First-principles data

r2SCAN+rVV10 predicts that an AbA CaC AbA-stacked WS2/MoS2/WS2 heterotrilayer (sites lettered from the bottom, anions in capitals, strained to a common lattice) (remark: not checked against measurements) has a sheet density of electrons donated by layer 1 to layer 2 above of -0.80 ×10¹² cm⁻² and a sheet density of electrons donated by layer 2 to layer 3 above of 0.80 ×10¹² cm⁻².